intermetallic HfIr2Cu (space group P4/mmm) was studied in DFT (r2SCAN), where its mean Bader charge (Hf) equals 1.84 e, its mean Bader charge (Ir) equals -0.95 e and its mean Bader charge (Cu) equals 0.06 e. intermetallic TiVAl6 (space group P4/mmm) was studied in DFT (r2SCAN), where its mean Bader charge (Ti) equals 0.87 e, its mean Bader charge (V) equals 0.29 e and its mean Bader charge (Al) equals -0.19 e.